Simulation summary

Crystal & Symmetry & Case & Theory & Result \\
\hline
SrSiO3 & Pna21 & - & LDA & direction-averaged hole mass m$_{h}$ (harmonic mean) 5.046 m0 \\
BeZnSe$_{2}$ (beryllium zinc selenide) & P$\bar{4}$m2 & neutral Be$_\text{Zn}$, 32 atoms/cell & r2SCAN+D3(BJ) & calculated largest gap near E$_{F}$ 3.104 eV; calculated energy gap between occupied and unoccupied states 3.104 eV \\